DFT results

When Rh2FeAl (space group Fm-3m) (axis: c) is calculated with PBE, intrinsic part, bands filled at 300 K, the anomalous Hall conductivity is 627 S/cm and the anomalous Nernst conductivity is -1.40 A/(m K).